DFT results

HSE06 hybrid DFT run on zinc-blende SiGe, pair made of P incorporated on the Ge sublattice and a Si vacancy defect, ordered alloy structure (remark: at or just beyond a band edge in HSE06) finished: ε(−2/−3) − E_v = 1.09 eV, E_c − ε(−2/−3) = 0.01 eV
r2SCAN+rVV10 run on SmSI (R-3m, rhombohedral), (0001) surface, outermost layer I, subsurface Sm, from the bulk band edges (remark: 4f levels left out) finished: valence band maximum below the vacuum level = 6.40 eV